Computed values

1. orthorhombic ordered In0.5Ga0.5As (Pmc21, no. 26): r2SCAN meta-GGA heat of formation -0.4 eV/atom
2. Zr2GeSeS4 (Pnma): r2SCAN meta-GGA crystallographic density Dx 3.76 g/cm³, E_compound − E_competing phases 13 meV/atom, cohesive energy of the solid 5.08 eV/atom
3. triclinic Cs4Ga4TeSe7 (P1, no. 1): r2SCAN meta-GGA volume per atom 36 Å³/atom
4. rhombohedral Ba2P (R-3m, no. 166): r2SCAN meta-GGA (remark: the magnetic order is undecided) magnetic moment per atom 0.3 μB/atom
5. Ba4Sb2O (P4/nmm): r2SCAN meta-GGA crystallographic density Dx 4.97 g/cm³, cohesive energy of the solid 4.01 eV/atom
6. WMoO6 (P3), (10-10) surface: r2SCAN+U (remark: may be polar) E_surf 1.5 J/m²
7. orthorhombic Mg4CdTeSe4 (Imm2, no. 44): HSE06 hybrid DFT theoretical direct band gap 2.34 eV, theoretical Eg^SOC 2.27 eV
8. monoclinic Li2HfSe3 (C2/m, no. 12): r2SCANh volume per atom 20 Å³/atom
9. rhombohedral Be6BCl3F12 (R3m, no. 160): r2SCAN meta-GGA magnetic moment per atom 0.0 μB/atom
10. monoclinic Cd2ZnSe3 (Cc, no. 9): an optimally tuned hybrid (PBE-based) tuned fraction of short-range exact exchange 34.8 %, second central moment of the Wannier function used in the tuning procedure 2.88 Å²
11. CaCu5V2O12 (P21/m): r2SCAN meta-GGA (remark: the magnetic order is undecided) magnetic moment per atom 0.0 μB/atom
12. orthorhombic MgAl2O4 (Imma, no. 74): r2SCAN+U crystallographic density Dx 3.64 g/cm³; vs measured: MgAl2O4 (Fd-3m): density = 3.58 g/cm³ (293 K)
13. hexagonal CuCd3 (P63/mmc, no. 194): r2SCAN+rVV10 crystallographic density Dx 9.27 g/cm³, E_compound − E_competing phases 53 meV/atom, cohesive energy of the solid 1.99 eV/atom, D(EF) 0.23 per eV per atom
14. orthorhombic KHf4Nb2N9 (Cmcm, no. 63), (001) surface: r2SCAN meta-GGA (remark: may be polar) E_surf 0.7 J/m²
15. tetragonal Sr6In2NF (I4/mmm, no. 139), (100) surface: r2SCAN meta-GGA electron work function 2.8 eV
16. orthorhombic Mg2Ti5C2N5 (Immm, no. 71): r2SCAN meta-GGA incompressibility 247 GPa
17. orthorhombic Ag2SO4 (Fddd), (011) surface: r2SCAN+rVV10 E_surf 0.5 J/m²
18. tetragonal Sc5Hf2Ta3Os10 (I4/mmm, no. 139), (112) surface: DFT (PBEsol) E_surf 3.3 J/m²
19. tetragonal ScCo4B4 (P42/nmc, no. 137): r2SCAN meta-GGA volume per atom 9 Å³/atom
20. AgCuBeGeTe4 (I-4): HSE06 hybrid DFT theoretical direct band gap 1.43 eV, theoretical Eg^SOC 0.95 eV, crystallographic density Dx 5.83 g/cm³, E_compound − E_competing phases -3 meV/atom
21. monoclinic BiBO3 (P21/c, no. 14), start: r²SCAN: GW (G0W0 from r2SCAN) theoretical bandgap 5.1 eV
22. cubic TiOsIrGa (F-43m, no. 216): r2SCAN meta-GGA heat of formation -0.7 eV/atom
23. tetragonal La2MgGe2 (P4/mbm, no. 127): r2SCAN meta-GGA volume per atom 26 Å³/atom
24. double perovskite Sr2ZnIrO6 (P21/c, no. 14): r2SCAN meta-GGA crystallographic density Dx 7.09 g/cm³, E_compound − E_competing phases -29 meV/atom, cohesive energy of the solid 4.93 eV/atom
25. cubic Co2FeGa (Fm-3m, no. 225), hydrogen interstitial: r2SCAN meta-GGA (remark: in a cell of 16 atoms) binding energy of a single interstitial H atom -0.69 eV, relaxation volume Ω_rel of an interstitial hydrogen atom 4.1 Å^3
26. Cr8PaSn8As7O48 (Cmm2): r2SCAN+U shear elastic modulus 114 GPa, Young's modulus E 290 GPa
27. orthorhombic SrPoO3 (P212121, no. 19): HSE06 hybrid DFT theoretical bandgap 3.4 eV
28. orthorhombic LiY7GeSi7 (Pmmn, no. 59), NSP calculation: r2SCAN meta-GGA crystallographic density Dx 4.34 g/cm³, cohesive energy of the solid 5.01 eV/atom, D(EF) 0.465 per eV per atom
29. trigonal ordered GaSb0.75As0.25 (P3m1, no. 156), (01-11) surface: r2SCAN+rVV10 E_surf 0.8 J/m²
30. hexagonal HfAl4C4 (P63mc, no. 186), start: r²SCAN: GW (G0W0 from r2SCAN) theoretical bandgap 0.7 eV
31. Ga2SbP (I-42d), (211) surface: r2SCAN meta-GGA E_surf 0.7 J/m²
32. orthorhombic HfPd (Pnma, no. 62): RPBE RPBE adsorption energy of O -1.99 eV